First-principles data

A Zn atom (bonded to 4 O; 2.28 Å from the defect) at interstitial H (charge -1; as a hydroxyl; nearest metals Zn at 2.3 Å, Ga at 2.3 Å, In at 2.6 Å, Ga at 2.7 Å and Ga at 3.2 Å) in amorphous form of InGaZnO₄ was studied in HSE06 on r²SCAN geometries (remark: such values missed their lab check; a learned potential made the glass; it may ionize in a larger cell; metals trap two of the electrons, and in HSE06 such forms are almost never as stable as charge +1; includes a lasting rearrangement of the glass), where its nuclear quadrupole coupling constant C_Q of ⁶⁷Zn equals -28.6 MHz.